Computed values

compound; system; theory; remark; energy relative to the polar Pca21 phase [meV per formula unit]
Y,V co-doped antipolar orthorhombic Pbca ZrO2 with 9.38% Y and 9.38% V on the cation sites; stress-free, one quasi-random Zr26Y3V3O64 cell; r²SCAN+rVV10; "not checked against measurements; the polar phase is strongly distorted"; 25.0